First-principles data

crystal & symmetry & system & method & remark & result & experiment \\
\hline
Al1 Au2 Ga1 Y1 & P4/nmm & -0.8% biaxial strain parallel to (001) & DFT-r2SCAN & - & volume per atom 19.4 A^3/atom & - \\
rutile VO2 & P42/mnm & - & r²SCAN+SOC & - & calculated E$_{gap}$ 0.00 eV & VO2 (phase not stated): band gap 0.67 eV (semiconducting state, below transition) \\
O6 Pt1 Ta2 & P4$_2$/mnm & - & PET-OMat-S (machine-learned potential) & - & volume per atom 12.5 A^3/atom & - \\
GeSn2S4Se2 & C2/m & - & PET-MAD-S 1.6+D3(BJ) (machine-learned potential) & - & E$_f$ -0.45 eV per atom & - \\
Sr2In6Sn & P-3m1 & - & DFT-PBEsol & without LO-TO splitting & ω$_{max}$(Γ) 153 cm^-1 & - \\
Li2MgI4 & Cmmm & - & PET-OMAD-S+D3(BJ) (machine-learned potential) & - & volume per atom 27.0 A^3/atom & - \\
Mo3 Ti4 & Cm & (010) in-plane biaxial strain of +2%, no out-of-plane cell relaxation & DFT-HSE06 & - & DOS near E$_F$ (about ±0.2 eV) 0.764 states/eV per atom; strain energy E$_s$ 14.66 meV per atom; mean in-plane stress (negative in compression) 6.897 GPa & - \\
calcium thioaluminate (CaAl$_2$S$_4$) & I422 & - & DFT-PBEsol & doubtful & m$_h$* (harmonic average over directions) 1.091 m_e & - \\
Co1 Cu2 Ni3 & P-3m1 & - & DFT-PBEsol & - & volume per atom 10.7 A^3/atom & - \\
C2 Fe1 V2 & Cmc2$_1$ & - & MS-B86bl & - & DOS near E$_F$ (about ±0.2 eV) 0.674 states/eV per atom; spin polarisation of the electronic states near the Fermi level -7.84 %; maximum spin magnetic moment on a single atom 1.648 Bohr magnetons & - \\
Pd2CoSn4 & C2/m & -3% biaxial strain in the (001) plane & DFT-PBEsol & - & DOS near E$_F$ (about ±0.2 eV) 0.419 states/eV per atom; strain energy E$_s$ 15.87 meV per atom; mean in-plane stress (negative in compression) -4.739 GPa & - \\
C$_4$H$_3$OsO$_4$P & Cc & - & HSE06+D3 & - & calculated smallest direct gap 4.276 eV & - \\